First-principles data

RPBE//rev-vdW-DF2 run on reaction Ni(CO)4(g) + 2 SiH3N(CH3)2(g) → NiSi2(s) + 2 CH3NCH2(g) + 4 CO(g) + 4 H2(g), per Ni(CO)4 consumed (remark: this method missed its lab check, putting depositions too far uphill) finished: E_elec(products) − E_elec(reactants) = 4.07 eV, ΔG_rxn (200 °C, each gas at 1 bar) = -0.82 eV, ΔG_rxn (300 °C, each gas at 1 bar) = -1.70 eV, ΔG_rxn (400 °C, each gas at 1 bar) = -2.58 eV
r2SCAN+rVV10//rev-vdW-DF2 run on reaction Ru(C6H6)(chd)(g) + 5 CH3CH(CH3)OH(g) → Ru(s) + 5 CH3C(CH3)O(g) + 6 C2H4(g), chd: 1,3-cyclohexadiene (remark: this method missed its lab check, putting depositions too far uphill) finished: E_elec(products) − E_elec(reactants) = 4.56 eV, ΔG_rxn (200 °C, each gas at 1 bar) = -0.64 eV, ΔG_rxn (300 °C, each gas at 1 bar) = -1.58 eV, ΔG_rxn (400 °C, each gas at 1 bar) = -2.53 eV
RPBE//rev-vdW-DF2 run on the reaction 1.321 TaSi2(s) + TaI5(g) → 0.4643 Ta5Si3(s) + 5/4 SiI4(g) (remark: this method missed its lab check, putting depositions too far uphill) finished: E_elec(products) − E_elec(reactants) = -0.20 eV, ΔG_rxn (200 °C, each gas at 1 bar) = -0.38 eV, ΔG_rxn (300 °C, each gas at 1 bar) = -0.41 eV, ΔG_rxn (400 °C, each gas at 1 bar) = -0.44 eV
optB88-vdW//rev-vdW-DF2 run on overall reaction Mo(CH2CHCH2)4(g) + 2 CH3CH2OH(g) → Mo(s) + 4 CH3CHCH2(g) + 2 CH3CHO(g) (remark: this method missed its lab check, putting depositions too far uphill) finished: E_elec(products) − E_elec(reactants) = -0.35 eV, ΔG_rxn (200 °C, each gas at 1 bar) = -3.63 eV, ΔG_rxn (300 °C, each gas at 1 bar) = -4.25 eV, ΔG_rxn (400 °C, each gas at 1 bar) = -4.86 eV
rev-vdW-DF2 run on reaction MoH2Cp2(g) + 5 SiH2Cl2(g) → MoSi2(s) + 3 SiCl2(g) + 5 C2H2(g) + 4 H2(g) + 4 HCl(g) (remark: this method missed its lab check, putting depositions too far uphill) finished: E_elec(products) − E_elec(reactants) = 16.27 eV, ΔG_rxn (200 °C, each gas at 1 bar) = 8.49 eV, ΔG_rxn (300 °C, each gas at 1 bar) = 7.04 eV, ΔG_rxn (400 °C, each gas at 1 bar) = 5.58 eV
rev-vdW-DF2 run on the reaction SiH2I2(g) → 1/2 Si(s) + 1/2 SiI4(g) + H2(g) (remark: not checked against measurements) finished: E_elec(products) − E_elec(reactants) = -0.11 eV, ΔG_rxn (200 °C, each gas at 1 bar) = -0.29 eV, ΔG_rxn (300 °C, each gas at 1 bar) = -0.32 eV, ΔG_rxn (400 °C, each gas at 1 bar) = -0.35 eV
rev-vdW-DF2 run on reaction Ru(tmm)(CO)3(g) + AlCl3(g) + 1/2 H2(g) → RuAl(s) + 2 C2H2(g) + 3 CO(g) + 3 HCl(g), tmm: trimethylenemethane (remark: this method missed its lab check, putting depositions too far uphill) finished: E_elec(products) − E_elec(reactants) = 8.74 eV, ΔG_rxn (200 °C, each gas at 1 bar) = 4.36 eV, ΔG_rxn (300 °C, each gas at 1 bar) = 3.55 eV, ΔG_rxn (400 °C, each gas at 1 bar) = 2.74 eV
r2SCAN+rVV10//rev-vdW-DF2 run on the reaction Ir(CH2CHCH2)(CO)3(g) → Ir(s) + 13/4 C(s) + 3/2 CO2(g) + 5/4 CH4(g) (remark: this method missed its lab check, putting depositions too far uphill) finished: E_elec(products) − E_elec(reactants) = -3.64 eV, ΔG_rxn (200 °C, each gas at 1 bar) = -4.33 eV, ΔG_rxn (300 °C, each gas at 1 bar) = -4.47 eV, ΔG_rxn (400 °C, each gas at 1 bar) = -4.60 eV
rev-vdW-DF2 run on the reaction 3 Al(C2H5)3(g) + IrF6(g) → IrAl(s) + 2 AlF3(g) + 9 C2H4(g) + 9/2 H2(g) (remark: this method missed its lab check, putting depositions too far uphill) finished: E_elec(products) − E_elec(reactants) = -7.31 eV, ΔG_rxn (200 °C, each gas at 1 bar) = -15.79 eV, ΔG_rxn (300 °C, each gas at 1 bar) = -17.28 eV, ΔG_rxn (400 °C, each gas at 1 bar) = -18.76 eV
RPBE//rev-vdW-DF2 run on the reaction Ni(tmeda)Cl2(g) + [Al(N(CH3)2)3]2(g) → Ni(s) + 2 Al(N(CH3)2)2Cl(g) + tmeda(g) + 2 CH3NCH2(g) + H2(g), tmeda: tetramethylethylenediamine (remark: this method missed its lab check, putting depositions too far uphill) finished: E_elec(products) − E_elec(reactants) = 1.29 eV, ΔG_rxn (200 °C, each gas at 1 bar) = -2.65 eV, ΔG_rxn (300 °C, each gas at 1 bar) = -3.37 eV, ΔG_rxn (400 °C, each gas at 1 bar) = -4.08 eV
rev-vdW-DF2 run on reaction IrH(PF3)4(g) + SiH4(g) → IrSi(s) + 4 PF3(g) + 5/2 H2(g) (remark: this method missed its lab check, putting depositions too far uphill) finished: E_elec(products) − E_elec(reactants) = 0.48 eV, ΔG_rxn (200 °C, each gas at 1 bar) = -2.94 eV, ΔG_rxn (300 °C, each gas at 1 bar) = -3.58 eV, ΔG_rxn (400 °C, each gas at 1 bar) = -4.22 eV
optB88-vdW//rev-vdW-DF2 run on reaction NbI5(g) + 17/3 SiH4(g) → NbSi2(s) + 2/3 SiHI3(g) + 3 SiH3I(g) + 13/2 H2(g) (remark: this method missed its lab check, putting depositions too far uphill) finished: E_elec(products) − E_elec(reactants) = -1.38 eV, ΔG_rxn (200 °C, each gas at 1 bar) = -3.44 eV, ΔG_rxn (300 °C, each gas at 1 bar) = -3.83 eV, ΔG_rxn (400 °C, each gas at 1 bar) = -4.23 eV
optB88-vdW//rev-vdW-DF2 run on reaction Al(CH3)2Cl(g) → 1/6 Al4C3(s) + 1/3 AlCl3(s) + 3/2 CH4(g) (remark: this method missed its lab check, putting depositions too far uphill) finished: E_elec(products) − E_elec(reactants) = -1.30 eV, ΔG_rxn (200 °C, each gas at 1 bar) = -1.15 eV, ΔG_rxn (300 °C, each gas at 1 bar) = -1.12 eV, ΔG_rxn (400 °C, each gas at 1 bar) = -1.08 eV
optB88-vdW//rev-vdW-DF2 run on reaction 3 MoH2Cp2(g) + SiH3N(CH3)2(g) → Mo3Si(s) + 6 CpH(g) + CH3NCH2(g) + 2 H2(g) (remark: this method missed its lab check, putting depositions too far uphill) finished: E_elec(products) − E_elec(reactants) = 0.78 eV, ΔG_rxn (200 °C, each gas at 1 bar) = -2.96 eV, ΔG_rxn (300 °C, each gas at 1 bar) = -3.74 eV, ΔG_rxn (400 °C, each gas at 1 bar) = -4.49 eV
optB88-vdW//rev-vdW-DF2 run on reaction Ru(s) + SiH4(g) → RuSi(s) + 2 H2(g) (remark: not checked against measurements) finished: E_elec(products) − E_elec(reactants) = -1.15 eV, ΔG_rxn (200 °C, each gas at 1 bar) = -1.67 eV, ΔG_rxn (300 °C, each gas at 1 bar) = -1.76 eV, ΔG_rxn (400 °C, each gas at 1 bar) = -1.87 eV
rev-vdW-DF2 run on overall reaction Co(CO)4 (g) + SiH2I2 (g) → CoSi (s) + 4CO (g) + 2HI (g) (remark: this method missed its lab check, putting depositions too far uphill) finished: E_elec(products) − E_elec(reactants) = 2.30 eV, ΔG_rxn (200 °C, each gas at 1 bar) = -0.37 eV, ΔG_rxn (300 °C, each gas at 1 bar) = -0.87 eV, ΔG_rxn (400 °C, each gas at 1 bar) = -1.36 eV
optB88-vdW//rev-vdW-DF2 run on reaction Rh(acac)(CO)2(g) + 1/2 [Al(N(CH3)2)3]2(g) → RhAl(s) + CH3CCC(CH3)O(g) + 1/2 HN(CH3)2(g) + 5/2 CH3NCH2(g) + 2 CO(g) + 1/2 H2(g) + H2O(g), acac: acetylacetonate (remark: this method missed its lab check, putting depositions too far uphill) finished: E_elec(products) − E_elec(reactants) = 6.05 eV, ΔG_rxn (200 °C, each gas at 1 bar) = 0.81 eV, ΔG_rxn (300 °C, each gas at 1 bar) = -0.16 eV, ΔG_rxn (400 °C, each gas at 1 bar) = -1.14 eV
rev-vdW-DF2 run on the reaction RhH(CO)4(g) + 2 H2O2(g) → Rh(s) + 4 CO2(g) + 5/2 H2(g) (remark: this method missed its lab check, putting depositions too far uphill) finished: E_elec(products) − E_elec(reactants) = -7.67 eV, ΔG_rxn (200 °C, each gas at 1 bar) = -9.61 eV, ΔG_rxn (300 °C, each gas at 1 bar) = -9.94 eV, ΔG_rxn (400 °C, each gas at 1 bar) = -10.27 eV
r2SCAN+rVV10//rev-vdW-DF2 run on the reaction Ru(acac)2(CO)2(g) + SiH4(g) → RuSi(s) + 2 CH3CHO(g) + 2 C2H4(g) + 4 CO(g) + H2(g), acac: acetylacetonate (remark: this method missed its lab check, putting depositions too far uphill) finished: E_elec(products) − E_elec(reactants) = 5.55 eV, ΔG_rxn (200 °C, each gas at 1 bar) = -0.15 eV, ΔG_rxn (300 °C, each gas at 1 bar) = -1.23 eV, ΔG_rxn (400 °C, each gas at 1 bar) = -2.31 eV
r2SCAN+rVV10//rev-vdW-DF2 run on the reaction Ni(CH2CHCH2)Cp(g) + 5 Al(CH3)3(g) → NiAl3(s) + 2 AlCp(g) + 13/2 C2H2(g) + 16 H2(g) (remark: this method missed its lab check, putting depositions too far uphill) finished: E_elec(products) − E_elec(reactants) = 23.97 eV, ΔG_rxn (200 °C, each gas at 1 bar) = 11.20 eV, ΔG_rxn (300 °C, each gas at 1 bar) = 9.16 eV, ΔG_rxn (400 °C, each gas at 1 bar) = 7.09 eV
optB88-vdW//rev-vdW-DF2 run on reaction Ir(C2H4)2Cp(g) + 18 HCOOH(g) → Ir(s) + 27 CO(g) + 31/2 H2(g) + 9 H2O(g) (remark: this method missed its lab check, putting depositions too far uphill) finished: E_elec(products) − E_elec(reactants) = 26.00 eV, ΔG_rxn (200 °C, each gas at 1 bar) = -0.49 eV, ΔG_rxn (300 °C, each gas at 1 bar) = -5.05 eV, ΔG_rxn (400 °C, each gas at 1 bar) = -9.62 eV
rev-vdW-DF2 run on reaction [NiCl2]2(g) + 4 Si2Cl6(g) → Ni2Si(s) + 7 SiCl4(g) (remark: this method missed its lab check, putting depositions too far uphill) finished: E_elec(products) − E_elec(reactants) = -6.71 eV, ΔG_rxn (200 °C, each gas at 1 bar) = -7.35 eV, ΔG_rxn (300 °C, each gas at 1 bar) = -7.46 eV, ΔG_rxn (400 °C, each gas at 1 bar) = -7.55 eV
r2SCAN+rVV10//rev-vdW-DF2 run on WCl6(g) + 5/3 Si3H8(g) → WSi2(s) + 3 SiCl2(g) + 20/3 H2(g) (remark: this method missed its lab check, putting depositions too far uphill) finished: E_elec(products) − E_elec(reactants) = -0.26 eV, ΔG_rxn (200 °C, each gas at 1 bar) = -4.69 eV, ΔG_rxn (300 °C, each gas at 1 bar) = -5.52 eV, ΔG_rxn (400 °C, each gas at 1 bar) = -6.35 eV
rev-vdW-DF2 run on reaction 1/2 Ir(s) + N2O(g) → 1/2 IrO2(s) + N2(g) (remark: not checked against measurements) finished: E_elec(products) − E_elec(reactants) = -1.68 eV, ΔG_rxn (200 °C, each gas at 1 bar) = -1.61 eV, ΔG_rxn (300 °C, each gas at 1 bar) = -1.59 eV, ΔG_rxn (400 °C, each gas at 1 bar) = -1.57 eV